DFT results

NaAsSeTe (space group P3m1, no. 156) by PBEsol => density 3.828 g/cm³, mean distance to the nearest neighbour 2.651 Å, lattice constant a 4.614 Å, lattice constant c 7.164 Å, mean distance from the As site to its 4 nearest neighbours 2.657 Å
Zn₂PCl (space group P-4m2, no. 115) by SevenNet-0 (machine-learned potential) (remark: without LO-TO splitting) => top optical phonon 304 cm⁻¹